DFT results

compound  symmetry  system  method  remark  result
periclase (magnesium oxide)  -  phosphorus interstitial (P_i)  r2SCAN meta-GGA  this charge state isn't settled  distance from the P atom to its nearest neighbour, O (charge +5) 1.53 Å; distance from the P atom to its nearest neighbour, O (charge +3) 1.62 Å; distance from the P atom to its nearest neighbour, O (charge 0) 1.56 Å; distance from the P atom to its nearest neighbour, O (charge -1) 1.63 Å
tetragonal lead titanate  No. 99  phosphorus at the lead position (P_Pb)  r2SCAN meta-GGA  -  distance from the P atom to its nearest neighbour, O (charge +3) 1.45 Å; displacement of the P atom from the lattice site (charge +3) 1.02 Å; distance from the P atom to its nearest neighbour, O (charge +1) 1.66 Å; displacement of the P atom from the lattice site (charge +1) 0.89 Å; distance from the P atom to its nearest neighbour, O (charge 0) 1.66 Å; displacement of the P atom from the lattice site (charge 0) 0.89 Å
cubic scandium oxide  -  phosphorus at the oxygen position (P_O)  DD-RSH-CAM  -  distance from the P atom to its nearest neighbour, O (charge +5) 1.56 Å; displacement of the P atom from the lattice site (charge +5) 2.16 Å; distance from the P atom to its nearest neighbour, O (charge +1) 1.72 Å; displacement of the P atom from the lattice site (charge +1) 0.93 Å; distance from the P atom to its nearest neighbour, Sc (charge -1) 2.31 Å; displacement of the P atom from the lattice site (charge -1) 0.45 Å
ferroelectric lithium niobate  -  phosphorus interstitial (P_i)  r2SCAN meta-GGA  this charge state isn't settled  distance from the P atom to its nearest neighbour, O (charge +5) 1.53 Å; distance from the P atom to its nearest neighbour, O (charge +3) 1.56 Å; distance from the P atom to its nearest neighbour, O (charge +2) 1.56 Å; distance from the P atom to its nearest neighbour, O (charge -1) 1.83 Å
tetragonal zirconium silicate (ZrSiO4)  No. 141  phosphorus at the zirconium position (P_Zr)  r2SCAN meta-GGA  -  distance from the P atom to its nearest neighbour, O (charge +1) 1.61 Å; displacement of the P atom from the lattice site (charge +1) 0.83 Å; distance from the P atom to its nearest neighbour, O (charge -1) 1.72 Å; displacement of the P atom from the lattice site (charge -1) 0.59 Å; distance from the P atom to its nearest neighbour, O (charge -2) 1.81 Å; displacement of the P atom from the lattice site (charge -2) 0.38 Å
α-tin monoxide  -  phosphorus at the tin position (P_Sn)  r2SCAN+rVV10  -  distance from the P atom to its nearest neighbour, O (charge +1) 1.63 Å; displacement of the P atom from the lattice site (charge +1) 0.61 Å
α-quartz silica  No. 154  phosphorus at the silicon position (P_Si)  DD-RSH-CAM  -  distance from the P atom to its nearest neighbour, O (charge +1) 1.50 Å; displacement of the P atom from the lattice site (charge +1) 0.04 Å; distance from the P atom to its nearest neighbour, O (charge -1) 1.57 Å; displacement of the P atom from the lattice site (charge -1) 0.21 Å
WO3  P21/c  P on O's site, on the 4e site with 2 W neighbours at a mean 1.97 Å  r2SCAN meta-GGA  -  distance from the P atom to its nearest neighbour, O (charge +3) 1.66 Å; displacement of the P atom from the lattice site (charge +3) 1.56 Å
B-tantalum pentoxide  -  phosphorus at the oxygen position (P_O), site 8f (2 × Ta, mean bond length 1.92 Å)  DD-RSH-CAM  -  distance from the P atom to its nearest neighbour, O (charge +7) 1.52 Å; displacement of the P atom from the lattice site (charge +7) 1.91 Å; distance from the P atom to its nearest neighbour, O (charge +5) 1.54 Å; displacement of the P atom from the lattice site (charge +5) 1.53 Å; distance from the P atom to its nearest neighbour, O (charge +3) 1.59 Å; displacement of the P atom from the lattice site (charge +3) 1.41 Å
triclinic HZO (HfZrO4)  No. 2  phosphorus at the zirconium position (P_Zr), ordered phase of the alloy  HSE06 hybrid DFT  -  distance from the P atom to its nearest neighbour, O (charge +1) 1.54 Å; displacement of the P atom from the lattice site (charge +1) 0.67 Å; distance from the P atom to its nearest neighbour, O (charge -1) 1.64 Å; displacement of the P atom from the lattice site (charge -1) 0.58 Å
rutile titanium dioxide  -  phosphorus at the oxygen position (P_O)  HSE06 hybrid DFT  this charge state isn't settled  distance from the P atom to its nearest neighbour, O (charge +7) 1.51 Å; displacement of the P atom from the lattice site (charge +7) 2.64 Å; distance from the P atom to its nearest neighbour, O (charge +5) 1.58 Å; displacement of the P atom from the lattice site (charge +5) 1.57 Å; distance from the P atom to its nearest neighbour, O (charge +4) 1.58 Å; displacement of the P atom from the lattice site (charge +4) 1.56 Å
sapphire (alumina)  -  phosphorus at the aluminum position (P_Al)  r2SCAN meta-GGA  -  distance from the P atom to its nearest neighbour, O (charge +2) 1.69 Å; displacement of the P atom from the lattice site (charge +2) 0.09 Å; distance from the P atom to its nearest neighbour, O (charge 0) 1.72 Å; displacement of the P atom from the lattice site (charge 0) 0.26 Å; distance from the P atom to its nearest neighbour, O (charge -1) 1.89 Å; displacement of the P atom from the lattice site (charge -1) 0.61 Å
alpha-quartz germanium dioxide  No. 152  phosphorus interstitial (P_i)  HSE06 hybrid DFT  this charge state isn't settled  distance from the P atom to its nearest neighbour, O (charge +5) 1.50 Å; distance from the P atom to its nearest neighbour, O (charge +4) 1.53 Å; distance from the P atom to its nearest neighbour, O (charge +3) 1.61 Å; distance from the P atom to its nearest neighbour, O (charge +2) 1.62 Å; distance from the P atom to its nearest neighbour, O (charge +1) 1.54 Å; distance from the P atom to its nearest neighbour, O (charge -1) 1.55 Å
beta-gallium oxide  -  phosphorus at the gallium position (P_Ga), Wyckoff position 4i, 4-fold coordinated by O, average bond length 1.85 Å  r2SCAN meta-GGA  -  distance from the P atom to its nearest neighbour, O (charge +2) 1.54 Å; displacement of the P atom from the lattice site (charge +2) 0.04 Å
hafnon (hafnium silicate)  -  phosphorus at the silicon position (P_Si)  DD-RSH-CAM  this charge state isn't settled  distance from the P atom to its nearest neighbour, O (charge +1) 1.52 Å; displacement of the P atom from the lattice site (charge +1) 0.00 Å; distance from the P atom to its nearest neighbour, O (charge -1) 1.55 Å; displacement of the P atom from the lattice site (charge -1) 1.10 Å; distance from the P atom to its nearest neighbour, O (charge -3) 1.67 Å; displacement of the P atom from the lattice site (charge -3) 0.90 Å
o-hafnium oxide  No. 29  phosphorus interstitial (P_i)  HSE06 hybrid DFT  -  distance from the P atom to its nearest neighbour, O (charge +5) 1.68 Å; distance from the P atom to its nearest neighbour, O (charge +3) 1.57 Å; distance from the P atom to its nearest neighbour, O (charge +1) 1.62 Å; distance from the P atom to its nearest neighbour, O (charge -1) 1.70 Å; distance from the P atom to its nearest neighbour, Hf (charge -3) 2.38 Å
ZnInGaO4  R3m  P on Ga's site  DD-RSH-CAM  -  distance from the P atom to its nearest neighbour, O (charge +2) 1.60 Å; displacement of the P atom from the lattice site (charge +2) 0.03 Å
rhombohedral PZT 50/50 (Pb2ZrTiO6)  No. 160  phosphorus interstitial (P_i)  HSE06 hybrid DFT  -  distance from the P atom to its nearest neighbour, O (charge +5) 1.62 Å; distance from the P atom to its nearest neighbour, O (charge +3) 1.57 Å
bixbyite indium oxide  No. 206  phosphorus at the oxygen position (P_O)  r2SCAN meta-GGA  -  distance from the P atom to its nearest neighbour, O (charge +5) 1.58 Å; displacement of the P atom from the lattice site (charge +5) 1.50 Å; distance from the P atom to its nearest neighbour, O (charge +3) 1.63 Å; displacement of the P atom from the lattice site (charge +3) 1.78 Å; distance from the P atom to its nearest neighbour, O (charge +1) 1.72 Å; displacement of the P atom from the lattice site (charge +1) 0.96 Å
cubic dysprosium oxide  -  phosphorus at the dysprosium position (P_Dy), at the 8a Wyckoff position with 6 O nearest neighbours, average distance 2.28 Å  HSE06 hybrid DFT  -  distance from the P atom to its nearest neighbour, O (charge +2) 1.54 Å; displacement of the P atom from the lattice site (charge +2) 0.69 Å; distance from the P atom to its nearest neighbour, O (charge 0) 1.67 Å; displacement of the P atom from the lattice site (charge 0) 0.54 Å
rhombohedral yttrium oxyfluoride  -  phosphorus at the yttrium position (P_Y)  HSE06 hybrid DFT  -  distance from the P atom to its nearest neighbour, O (charge +2) 1.54 Å; displacement of the P atom from the lattice site (charge +2) 0.89 Å; distance from the P atom to its nearest neighbour, O (charge 0) 1.65 Å; displacement of the P atom from the lattice site (charge 0) 0.57 Å
yttrium aluminum garnet (YAG)  -  phosphorus at the aluminum position (P_Al), at the 24d position, 4 × O at ⟨d⟩ = 1.77 Å  HSE06 hybrid DFT  -  distance from the P atom to its nearest neighbour, O (charge +2) 1.54 Å; displacement of the P atom from the lattice site (charge +2) 0.00 Å; distance from the P atom to its nearest neighbour, O (charge 0) 1.59 Å; displacement of the P atom from the lattice site (charge 0) 1.07 Å
tetragonal zirconia (ZrO2)  No. 137  phosphorus at the oxygen position (P_O)  DD-RSH-CAM  -  distance from the P atom to its nearest neighbour, O (charge +7) 1.65 Å; displacement of the P atom from the lattice site (charge +7) 1.65 Å; distance from the P atom to its nearest neighbour, Zr (charge -1) 2.41 Å; displacement of the P atom from the lattice site (charge -1) 0.29 Å
cubic yttrium oxide  No. 206  phosphorus at the yttrium position (P_Y), at the 24d position, 6 × O at ⟨d⟩ = 2.28 Å  DD-RSH-CAM  -  distance from the P atom to its nearest neighbour, O (charge +2) 1.54 Å; displacement of the P atom from the lattice site (charge +2) 0.44 Å; distance from the P atom to its nearest neighbour, O (charge 0) 1.63 Å; displacement of the P atom from the lattice site (charge 0) 0.52 Å
tetragonal barium titanate  -  phosphorus at the barium position (P_Ba)  r2SCAN meta-GGA  the perfect host is probably unstable at 0 K  distance from the P atom to its nearest neighbour, O (charge +3) 1.45 Å; displacement of the P atom from the lattice site (charge +3) 1.24 Å; distance from the P atom to its nearest neighbour, O (charge +1) 1.65 Å; displacement of the P atom from the lattice site (charge +1) 1.15 Å
paratellurite (tellurium dioxide)  -  phosphorus at the tellurium position (P_Te)  HSE06 hybrid DFT  -  distance from the P atom to its nearest neighbour, O (charge +1) 1.51 Å; displacement of the P atom from the lattice site (charge +1) 0.52 Å; distance from the P atom to its nearest neighbour, O (charge 0) 1.48 Å; displacement of the P atom from the lattice site (charge 0) 0.57 Å; distance from the P atom to its nearest neighbour, O (charge -1) 1.45 Å; displacement of the P atom from the lattice site (charge -1) 0.64 Å